Computed values

Task: estimate the HSE06 result for LiF (P6_3/mmc).
Answer: calculated min. direct gap 11.51 eV
Measurements on LiF (Fm-3m) find a band gap of 13.6 eV (direct).